formula, case, method, r(Mg-Cl) [Å], r(Mg-I) [Å], Cl–Mg–I valence angle [deg]
gaseous MgClI⁺, "doublet, cation of: chloroiodomagnesium", ωB97X-D3(BJ), 2.121, 2.729, 179